First-principles data

When bulk SiC (3C, F-43m) is measured, the smallest direct gap is 6.0 eV (298 K). We ran HSE06 on a (110)-oriented surface of 3C-SiC (9.2 Å film, hydrogen-capped) and found that its calculated smallest direct gap is 2.979 eV.
We ran r²SCAN on iron on the platinum site (Fe_Pt) in NiPtSi2 [P4mm, no. 99] (1 in 8) (remark: doubtful) and found that its energy of substitution is 0.50 eV.
We ran LDA on a neutral vacancy on the tungsten sublattice (V_W) (14-fold site) in Mo2W2Nb [I4mm, no. 107] (25-atom cell, from the pure elements) (remark: doubtful: it includes the strain energy of another functional's geometry) and found that its formation enthalpy is 3.88 eV.
We ran PBEsol on a (010)-oriented surface of Mg3Pb2SnSe6 [C2/m, no. 12] (12.4 Å film) (remark: doubtful: it includes the strain energy of another functional's geometry) and found that its specific surface energy is 0.51 J/m2.
When CdAg3 [P6_3/mmc, no. 194] is calculated with PBEsol (remark: doubtful), the N(E) within ~0.2 eV of EF is 0.245 states/eV per atom.
We ran PBE on LiTiO2 [I41/amd] and found that its N(E) within ~0.4 eV of EF is 0.321 states/eV per atom.
When the (100) surface of Li2ScInO4 [I-4m2] (6.4 Å film) is calculated with PBEsol, the nearest-neighbor distance averaged over all atoms is 2.085 Å, the slab thickness between the outermost nuclei is 4.605 Å and the closest atom–atom distance is 2.015 Å.
We ran r²SCAN on a (010)-oriented surface of Sn8AuPd [C222, no. 21] (11.8 Å film) (remark: doubtful: it includes the strain energy of another functional's geometry) and found that its specific surface energy is 0.36 J/m2.
When Al6N5P [P3m1, no. 156] is calculated with r²SCAN, the N(E) within ~0.4 eV of EF is 0.062 states/eV per atom.
We ran MACE-MPA-0 (machine-learned potential) on TaVN2 [Imm2] (remark: without LO-TO splitting) and found that its ω_max(Γ) is 471 1/cm.
When Au substituting for Zn in MgZnO2 [R-3m] (under -1.5% of biaxial strain in the (0001) plane ({111} on the underlying cubic axes), 6.25% Au) is calculated with r²SCAN, the total spin magnetic moment of the cell is 1 Bohr magnetons and the largest atomic spin magnetic moment is 0.487 Bohr magnetons.
We ran PBEsol on a (101)-oriented surface of Ni2SrGe2 [I4/mmm, no. 139] (11.5 Å film) and found that its nearest-neighbor distance averaged over all atoms is 2.445 Å, its slab thickness between the outermost nuclei is 10.46 Å and its closest atom–atom distance is 2.247 Å.